Simulation summary

| Formula | Case | Functional | Remark | Al–F bond length [angstrom] | Shortest Al-N bond distance [angstrom] | Longest Al–N bond length [angstrom] |
|---|---|---|---|---|---|---|
| AlN(0001) with 0.75 F per top-layer Al atom | surface Al atom (bonded to F and 3 N; 1.7 Å below the adsorbate-free surface's top heavy atom; one of 2 alike) beside intact adsorbed ZrCl4, coverage 1.00 per nm² | r2SCAN+rVV10 | the slab has an unscreened polarization field; a bond of the surface opens | 1.65 | 1.91 | 1.92 |